We ran r²SCAN + Boltzmann transport on fluorite-structured PtAl2(110) with one hydrogen adatom in each surface cell (A = 148 Å² per surface cell) (remark: this method missed its lab check on pure metals) and found that its 1 − p, with p the Fuchs specularity parameter (0 for specular reflection) is 0.488, its current-direction-averaged slope of film resistivity versus inverse thickness per surface, thick-film limit is 7.09 μΩ cm nm, its excess resistivity × film thickness per surface, thick-film limit, for current flow along [1-10] is 6.17 μΩ cm nm, its excess resistivity × film thickness per surface, thick-film limit, for current flow along [001] is 8.01 μΩ cm nm, its diffuse surface scattering cross section per defect is 18.3 Å² and its rise in ρd above the clean-surface value, normalised to one defect per nm² is 2.66 μΩ cm nm.
When Si-terminated A15 Mo3Si(111) with a flat, clean surface ((1×1) surface cell) is calculated with LAK + Boltzmann transport (remark: the same calculation in r2SCAN missed its lab check on pure metals), the 1 − p, with p the Fuchs specularity parameter (0 for specular reflection) is 0.991, the surface-scattering contribution to the resistivity–thickness product per surface, thick-film limit is 16.38 μΩ cm nm, the non-specularity 1 − p of electron scattering, unrelaxed geometry (0 if specular) is 0.997 and the (ρ − ρ_bulk)·d per surface of a thick film in the fully diffuse limit is 16.52 μΩ cm nm.
When bcc Mo(100) with one adsorbed Mo atom per cell (159 Å² surface cell) is calculated with PBEsol + Boltzmann transport (remark: the same calculation in r2SCAN missed its lab check; the bare face reconstructs in this cell), the 1 − p, with p the Fuchs specularity parameter (0 for specular reflection) is 0.715, the surface-scattering contribution to the resistivity–thickness product per surface, thick-film limit is 8.76 μΩ cm nm, the diffuse surface scattering cross section per defect is 14.6 Å² and the rise in ρd above the clean-surface value, normalised to one defect per nm² is 1.78 μΩ cm nm.
When the aluminum-terminated CsCl-type RuAl(100) surface after adsorption of one oxygen atom per cell (A = 142 Å² per surface cell) is calculated with r²SCAN + Boltzmann transport (remark: this method missed its lab check on pure metals; a wider cell would probably scatter more), the 1 − p, with p the Fuchs specularity parameter (0 for specular reflection) is 0.171, the surface-scattering contribution to the resistivity–thickness product per surface, thick-film limit is 1.43 μΩ cm nm, the diffuse surface scattering cross section per defect is 22.4 Å² and the rise in ρd above the clean-surface value, normalised to one defect per nm² is 1.87 μΩ cm nm.
When CsCl-type ScAl(110) with 16.3 O atoms/nm², randomly deposited and annealed (2-sample average, 128 Å² lateral cell) is calculated with PBEsol + Boltzmann transport (remark: the same calculation in r2SCAN missed its lab check on pure metals; the bare face reconstructs in this cell), the 1 − p, with p the Fuchs specularity parameter (0 for specular reflection) is 0.473, the current-direction-averaged slope of film resistivity versus inverse thickness per surface, thick-film limit is 17.94 μΩ cm nm, the excess resistivity × film thickness per surface, thick-film limit, for current flow along [001] is 17.39 μΩ cm nm and the excess resistivity × film thickness per surface, thick-film limit, for current flow along [1-10] is 18.47 μΩ cm nm.
When D019 Al3Y(0001) roughened by a half-monolayer strip of its own atoms between two straight steps (steps about 10.9 Å apart, 137 Å² surface cell) is calculated with LAK + Boltzmann transport (remark: the same calculation in r2SCAN missed its lab check on pure metals), the 1 − p, with p the Fuchs specularity parameter (0 for specular reflection) is 0.590, the current-direction-averaged slope of film resistivity versus inverse thickness per surface, thick-film limit is 33.81 μΩ cm nm, the Δρ·d per surface (thick-film limit, current along [11-20], parallel to the steps) is 32.34 μΩ cm nm and the single-surface contribution to Δρ·d in a thick film with [1-100] current transverse to the steps is 35.19 μΩ cm nm.
We ran r²SCAN + Boltzmann transport on H-terminated fcc Rh(111) (ordered 1×1 adlayer, θ = 1 ML) ((1×1) surface cell) (remark: this method missed its lab check; the layer's order was imposed; the layer has no moiré or disorder to scatter from) and found that its 1 − p, with p the Fuchs specularity parameter (0 for specular reflection) is 0.571 and its surface-scattering contribution to the resistivity–thickness product per surface, thick-film limit is 2.96 μΩ cm nm.
We ran PBEsol + Boltzmann transport on Pnma Ru2Si(010) with a flat, clean surface ((1×1) surface cell) (remark: the same calculation in r2SCAN missed its lab check on pure metals) and found that its 1 − p, with p the Fuchs specularity parameter (0 for specular reflection) is 0.502, its current-direction-averaged slope of film resistivity versus inverse thickness per surface, thick-film limit is 18.09 μΩ cm nm, its excess resistivity × film thickness per surface, thick-film limit, for current flow along [100] is 14.32 μΩ cm nm, its excess resistivity × film thickness per surface, thick-film limit, for current flow along [001] is 21.85 μΩ cm nm, its non-specularity 1 − p of electron scattering, unrelaxed geometry (0 if specular) is 0.512 and its (ρ − ρ_bulk)·d per surface of a thick film in the fully diffuse limit is 36.05 μΩ cm nm.
When D022 Al3Hf(112) with a flat, clean surface ((1×1) surface cell) is calculated with PBEsol with spin–orbit coupling + Boltzmann transport (remark: the same calculation in r2SCAN missed its lab check on pure metals), the 1 − p, with p the Fuchs specularity parameter (0 for specular reflection) is 0.710, the current-direction-averaged slope of film resistivity versus inverse thickness per surface, thick-film limit is 18.99 μΩ cm nm, the excess resistivity × film thickness per surface, thick-film limit, for current flow along [11-1] is 20.19 μΩ cm nm, the excess resistivity × film thickness per surface, thick-film limit, for current flow along [1-10] is 17.74 μΩ cm nm, the non-specularity 1 − p of electron scattering, unrelaxed geometry (0 if specular) is 0.701 and the (ρ − ρ_bulk)·d per surface of a thick film in the fully diffuse limit is 26.73 μΩ cm nm.
We ran r²SCAN + Boltzmann transport on bare MnP-type PtSi(010) with an atomically flat surface (A = 134 Å² per surface cell) (remark: this method missed its lab check on pure metals) and found that its 1 − p, with p the Fuchs specularity parameter (0 for specular reflection) is 0.306, its current-direction-averaged slope of film resistivity versus inverse thickness per surface, thick-film limit is 8.91 μΩ cm nm, its excess resistivity × film thickness per surface, thick-film limit, for current flow along [100] is 11.16 μΩ cm nm, its excess resistivity × film thickness per surface, thick-film limit, for current flow along [001] is 6.63 μΩ cm nm, its non-specularity 1 − p of electron scattering, unrelaxed geometry (0 if specular) is 0.296 and its (ρ − ρ_bulk)·d per surface of a thick film in the fully diffuse limit is 29.11 μΩ cm nm.
We ran LAK + Boltzmann transport on Al-terminated L12 Al3Sc(100) with one adsorbed H atom per cell (A = 134 Å² per surface cell) (remark: the same calculation in r2SCAN missed its lab check on pure metals) and found that its 1 − p, with p the Fuchs specularity parameter (0 for specular reflection) is 0.113, its surface-scattering contribution to the resistivity–thickness product per surface, thick-film limit is 3.04 μΩ cm nm, its diffuse surface scattering cross section per defect is 12.7 Å² and its rise in ρd above the clean-surface value, normalised to one defect per nm² is 3.41 μΩ cm nm.
When fluorite AuAl2(110) under a thin melt-quenched TiN layer (layer coverage 44 nm⁻², mean over 2 configurations, surface supercell area 153 Å²) is calculated with LAK + Boltzmann transport (remark: the same calculation in r2SCAN missed its lab check on pure metals; a learned potential made the layer; the bare face reconstructs in this cell; so thin a layer can crystallize, which makes the result depend on the cell), the 1 − p, with p the Fuchs specularity parameter (0 for specular reflection) is 0.927, the current-direction-averaged slope of film resistivity versus inverse thickness per surface, thick-film limit is 16.47 μΩ cm nm, the excess resistivity × film thickness per surface, thick-film limit, for current flow along [1-10] is 16.65 μΩ cm nm and the excess resistivity × film thickness per surface, thick-film limit, for current flow along [001] is 16.30 μΩ cm nm.
When the clean, flat (111) facet of CsCl-structured IrAl with Al termination ((1×1) surface cell) is calculated with PBEsol + Boltzmann transport (remark: the same calculation in r2SCAN missed its lab check on pure metals), the 1 − p, with p the Fuchs specularity parameter (0 for specular reflection) is 0.696, the surface-scattering contribution to the resistivity–thickness product per surface, thick-film limit is 28.60 μΩ cm nm, the non-specularity 1 − p of electron scattering, unrelaxed geometry (0 if specular) is 0.699 and the (ρ − ρ_bulk)·d per surface of a thick film in the fully diffuse limit is 41.12 μΩ cm nm.
When Al-terminated θ-CuAl2(110) with 4.3 O atoms per nm², deposited at random and annealed (mean of 2 samples, cut with its top layer 1.35 Å above the next (Al) layer, termination variant 1, 163 Å² surface cell) is calculated with LAK + Boltzmann transport (remark: the same calculation in r2SCAN missed its lab check on pure metals), the 1 − p, with p the Fuchs specularity parameter (0 for specular reflection) is 0.859, the current-direction-averaged slope of film resistivity versus inverse thickness per surface, thick-film limit is 11.54 μΩ cm nm, the excess resistivity × film thickness per surface, thick-film limit, for current flow along [001] is 10.59 μΩ cm nm and the excess resistivity × film thickness per surface, thick-film limit, for current flow along [1-10] is 12.49 μΩ cm nm.
When bcc W(110) roughened by 0.5 monolayer of its own atoms on random lattice sites (2-sample average, 114 Å² lateral cell) is calculated with PBEsol with spin–orbit coupling + Boltzmann transport (remark: the same calculation in r2SCAN missed its lab check), the 1 − p, with p the Fuchs specularity parameter (0 for specular reflection) is 0.712, the current-direction-averaged slope of film resistivity versus inverse thickness per surface, thick-film limit is 11.22 μΩ cm nm, the excess resistivity × film thickness per surface, thick-film limit, for current flow along [001] is 13.48 μΩ cm nm and the excess resistivity × film thickness per surface, thick-film limit, for current flow along [1-10] is 8.94 μΩ cm nm.
When hcp Ru(0001) surface covered by a thin TaN layer quenched from the melt (layer coverage 43 nm⁻², mean over 2 configurations, surface supercell area 101 Å²) is calculated with PBEsol + Boltzmann transport (remark: the same calculation in r2SCAN missed its lab check; a learned potential made the layer), the 1 − p, with p the Fuchs specularity parameter (0 for specular reflection) is 0.759 and the surface-scattering contribution to the resistivity–thickness product per surface, thick-film limit is 5.45 μΩ cm nm.
When CsCl-type NiAl(211) with a flat, clean surface (primitive surface cell) is calculated with PBEsol + Boltzmann transport (remark: the same calculation in r2SCAN missed its lab check on pure metals), the 1 − p, with p the Fuchs specularity parameter (0 for specular reflection) is 0.803, the current-direction-averaged slope of film resistivity versus inverse thickness per surface, thick-film limit is 11.46 μΩ cm nm, the excess resistivity × film thickness per surface, thick-film limit, for current flow along [01-1] is 9.07 μΩ cm nm, the excess resistivity × film thickness per surface, thick-film limit, for current flow along [1-1-1] is 13.85 μΩ cm nm, the non-specularity 1 − p of electron scattering, unrelaxed geometry (0 if specular) is 0.814 and the (ρ − ρ_bulk)·d per surface of a thick film in the fully diffuse limit is 14.28 μΩ cm nm.
We ran r²SCAN + Boltzmann transport on Ni-terminated δ-Ni2Si(100) with a flat, clean surface (cut leaving the top layer 0.19 Å over a (Si) layer, smallest surface repeat unit) (remark: this method missed its lab check on pure metals) and found that its 1 − p, with p the Fuchs specularity parameter (0 for specular reflection) is 0.551, its current-direction-averaged slope of film resistivity versus inverse thickness per surface, thick-film limit is 12.10 μΩ cm nm, its excess resistivity × film thickness per surface, thick-film limit, for current flow along [010] is 10.85 μΩ cm nm, its excess resistivity × film thickness per surface, thick-film limit, for current flow along [001] is 13.35 μΩ cm nm, its non-specularity 1 − p of electron scattering, unrelaxed geometry (0 if specular) is 0.521 and its (ρ − ρ_bulk)·d per surface of a thick film in the fully diffuse limit is 21.97 μΩ cm nm.
When Si-term. C40-NbSi2(10-11), clean flat surface (terminated with the top layer 0.50 Å above the next (Nb/Si) layer, (1×1) surface cell) is calculated with r²SCAN + Boltzmann transport (remark: this method missed its lab check on pure metals), the 1 − p, with p the Fuchs specularity parameter (0 for specular reflection) is 0.581, the current-direction-averaged slope of film resistivity versus inverse thickness per surface, thick-film limit is 23.59 μΩ cm nm, the excess resistivity × film thickness per surface, thick-film limit, for current flow along [1-210] is 18.00 μΩ cm nm, the excess resistivity × film thickness per surface, thick-film limit, for current flow along [10-1-2] is 29.30 μΩ cm nm, the non-specularity 1 − p of electron scattering, unrelaxed geometry (0 if specular) is 0.578 and the (ρ − ρ_bulk)·d per surface of a thick film in the fully diffuse limit is 40.60 μΩ cm nm.
When P21/m AuAl(010) roughened by a half-monolayer strip of its own atoms between two straight steps (steps about 12.7 Å apart, 160 Å² surface cell, cell with β = 92°) is calculated with PBEsol + Boltzmann transport (remark: the same calculation in r2SCAN missed its lab check on pure metals), the 1 − p, with p the Fuchs specularity parameter (0 for specular reflection) is 0.605, the current-direction-averaged slope of film resistivity versus inverse thickness per surface, thick-film limit is 12.14 μΩ cm nm, the Δρ·d per surface (thick-film limit, current along [100], parallel to the steps) is 14.14 μΩ cm nm and the added resistivity times thickness per surface of a thick film (current perpendicular to [100], across the steps) is 10.04 μΩ cm nm.
We ran LAK + Boltzmann transport on fcc-Cu(110) with post-deposition-annealed F, 8.3 atoms/nm² placed at random (2-sample average, 108 Å² lateral cell) (remark: the same calculation in r2SCAN missed its lab check) and found that its 1 − p, with p the Fuchs specularity parameter (0 for specular reflection) is 0.375, its current-direction-averaged slope of film resistivity versus inverse thickness per surface, thick-film limit is 4.94 μΩ cm nm, its excess resistivity × film thickness per surface, thick-film limit, for current flow along [1-10] is 5.12 μΩ cm nm and its excess resistivity × film thickness per surface, thick-film limit, for current flow along [001] is 4.76 μΩ cm nm.
When fluorite CoSi2(110) with 8.3 O atoms per nm², deposited at random and annealed (mean of 2 samples, 120 Å² surface cell) is calculated with LAK + Boltzmann transport (remark: the same calculation in r2SCAN missed its lab check on pure metals; the bare face reconstructs in this cell), the 1 − p, with p the Fuchs specularity parameter (0 for specular reflection) is 0.826, the current-direction-averaged slope of film resistivity versus inverse thickness per surface, thick-film limit is 14.52 μΩ cm nm, the excess resistivity × film thickness per surface, thick-film limit, for current flow along [1-10] is 16.05 μΩ cm nm and the excess resistivity × film thickness per surface, thick-film limit, for current flow along [001] is 12.98 μΩ cm nm.
When O-adsorbed fcc Ir(100), 1 O atom per simulation cell (A = 118 Å² per surface cell) is calculated with r²SCAN + Boltzmann transport (remark: this method missed its lab check), the 1 − p, with p the Fuchs specularity parameter (0 for specular reflection) is 0.444, the surface-scattering contribution to the resistivity–thickness product per surface, thick-film limit is 3.29 μΩ cm nm, the diffuse surface scattering cross section per defect is 21.0 Å² and the rise in ρd above the clean-surface value, normalised to one defect per nm² is 1.56 μΩ cm nm.
We ran r²SCAN + Boltzmann transport on CsCl-type RhAl(110) with one adsorbed Si atom per cell (100 Å² surface cell) (remark: this method missed its lab check on pure metals; a wider cell would probably scatter more) and found that its 1 − p, with p the Fuchs specularity parameter (0 for specular reflection) is 0.227, its current-direction-averaged slope of film resistivity versus inverse thickness per surface, thick-film limit is 6.41 μΩ cm nm, its excess resistivity × film thickness per surface, thick-film limit, for current flow along [001] is 6.23 μΩ cm nm, its excess resistivity × film thickness per surface, thick-film limit, for current flow along [1-10] is 6.67 μΩ cm nm, its diffuse surface scattering cross section per defect is 12.5 Å² and its rise in ρd above the clean-surface value, normalised to one defect per nm² is 3.53 μΩ cm nm.